Simulation summary

MACE-MPA-0 (machine-learned potential) gives ordered Ga0.5Al0.5N (11-20) (R-3m) (t_film = 7.4 Å) a surface energy σ of 1.90 J m⁻².